Simulation summary

Pt2SnVSe6 (Pm); r2SCAN+rVV10; heat of formation -0.54 eV per atom
Cu3 Ru3 Ti4 (P2/m, #10); r2SCAN; heat of formation -0.40 eV per atom
Cu1 Mn1 O4 Si1 (F222, #22); r2SCAN+U; heat of formation -2.10 eV per atom
Pb3Se4 (P2); r2SCAN+rVV10; heat of formation -0.55 eV per atom